IF7 (Aea2): calculated and measured properties

### Density
| source | value | notes |
|---|---|---|
| r²SCAN+rVV10 | 3.92 g/cm³ | calculated |
| lab | 3.62 g/cm³ | I, orthorhombic, 128 K |